First-principles data

1. low-density non-crystalline InGaZnO4 (mass density 4.75 g/cm³), In atom (neighbours O at 1.99, 2.06, 2.14, 2.14 and 2.51 Å; nearest metal In at 3.13 Å; 2.62 Å from the defect) at interstitial H (charge 0; as H on metal; nearest metals Zn at 1.7 Å, In at 2.6 Å, In at 2.8 Å, In at 3.0 Å and Ga at 3.2 Å): DFT (r2SCAN) (remark: a learned potential made the glass; the structure isn't a minimum in HSE06; this form is never the stable one in HSE06) s-channel spin population in the atom's projector augmented-wave sphere -0.004 electrons, atomic p spin population (PAW sphere) -0.003 electrons, spin-up minus spin-down d occupation in the atom's PAW sphere 0.002 electrons